Calculated properties

We ran scalar-relativistic CCSD(T) on a single gas-phase pair of neutral Ni atoms (head-on impact, CM-frame energies, lowest electronic state obtained) (remark: not checked against measurements; less sure, as one determinant describes the pair poorly) and found that its turning-point distance for a collision energy of 3 eV is 1.545 angstrom.